Calculated properties

a mean-field microkinetic model on optB88-vdW//rev-vdW-DF2 (worse than guessing on published processes) predicts that thermal ALD of NiSi on Ni/Si-terminated NiSi(010) (axes b < a < c) from Ni(EtCp)2, then SiHCl3, then H2 (doses: 10 Pa for 2 s then 100 Pa for 10 s then 100 Pa for 10 s, with 5 s purges) (remark: this model missed its lab check; growth from the precursor alone may be false; the model has no sink for the precursor's carbon, so any that stays limits growth; some by-products' volatility is assumed; saturation is unsure, as dense layers rebuild the surface; unlimited, CVD-like growth from an endless supply of gas, off the film's composition, with solid C favoured) has a net GPC (Ni, 200 °C) of 0.57 atoms/nm² and a net GPC (Si, 200 °C) of 0.26 atoms/nm².
a mean-field microkinetic model on r2SCAN+rVV10//rev-vdW-DF2 (worse than guessing on published processes) predicts that the three-step CpNiNO/O2/CH3OH thermal ALD process for Ni on a Ni(111) surface (doses: 10 Pa for 2 s then 100 Pa for 10 s then 100 Pa for 10 s, with 5 s purges) (remark: this model missed its lab check; the model has no sink for the precursor's carbon, so any that stays limits growth; saturation is unsure, as dense layers rebuild the surface; no growth of Ni, with solid NiO favoured; that may be false, as this functional puts deposition too far uphill) has a net GPC (Ni, 100 °C) of 0.00 atoms/nm².
a mean-field microkinetic model on rev-vdW-DF2 (worse than guessing on published processes) predicts that Ni2Si thermal ALD (Ni(PF3)4 → SiCl4 → H2) on Ni-terminated delta-Ni2Si(100) (b < a < c) (doses: 10 Pa for 2 s then 100 Pa for 10 s then 100 Pa for 10 s, with 5 s purges) (remark: this model missed its lab check; growth from the precursor alone may be false; unlimited, CVD-like growth from an endless supply of gas, off the film's composition; not yet steady) has a net GPC (Ni, 200 °C) of 0.50 atoms/nm², a net GPC (Si, 200 °C) of 0.49 atoms/nm², a net GPC (Ni, 300 °C) of 0.49 atoms/nm² and a net GPC (Si, 300 °C) of 0.47 atoms/nm².